DFT results

Crystal & Symmetry & Theory & Remark & top zone-centre optical mode [cm^-1] \\
\hline
Al$_2$PAs & #156 & GGA-PBEsol & without LO-TO splitting & 412 \\